DFT results

ωB97M-V//ωB97X-D3(BJ) run on the gas-phase dissociation AlMe2(iBu)⁻ → AlMe2 + iBu⁻ (remark: not checked against measurements; the ion is at best metastable) finished: reaction energy for dissociation at 0 K = 3.26 eV
ωB97M-V//ωB97X-D3(BJ) run on the gas-phase dissociation MoEtCl⁺ → MoCl + C2H5⁺ (remark: not checked against measurements) finished: reaction energy for dissociation at 0 K = 2.84 eV
ωB97M-V//ωB97X-D3(BJ) run on gas-phase dissociation Si(OEt)2⁻ → Si(OEt)⁻ + OEt (remark: not checked against measurements; a structure keeps a stray imaginary mode; more diffuse functions might bind the anion more; the ion is at best metastable) finished: reaction energy for dissociation at 0 K = 4.11 eV
ωB97M-V//ωB97X-D3(BJ) run on gas-phase dissociation ZnCl(acac)⁺ → ZnCl⁺ + acac, acac: acetylacetonato (remark: not checked against measurements) finished: reaction energy for dissociation at 0 K = 4.26 eV